Computed values

Compound, System, Method, Forming H–C bond length [angstrom], Mayer bond order (MBO) of the H–C bond being formed
transition state for the gas-phase protolysis reaction BF(CH3)2 + HF → BF2CH3 + CH4, singlet pathway, ωB97X-D3(BJ), 1.40, 0.37
transition state of the gas-phase protolysis MoHCp(CO)3 + HCl → MoHCl(CO)3 + CpH, singlet pathway, ωB97X-D3(BJ), 1.74, 0.17